First-principles data

GaN(0001) with every outermost Ga singly capped (NH2:NH3 = 3:1), etch step *Ga + *NH2 + HF(g) → *Ga-F + NH3(g) (HF turning NH2 into NH3), cell area 1.05 nm²
functional: r2SCAN+rVV10
remark: the polar slab has an unscreened field; the saddle covers only a later part of the step
Ga-F separation at the saddle point (bond formed in the reaction): 2.73 angstrom
N-H separation at the saddle point (bond formed in the reaction): 1.04 angstrom
interatomic F-H distance in the activated complex (bond cleaved by the reaction): 1.51 angstrom
interatomic N-Ga distance in the activated complex (bond cleaved by the reaction): 1.99 angstrom
lower limit of the imaginary vibrational frequency at the transition state: 163 cm-1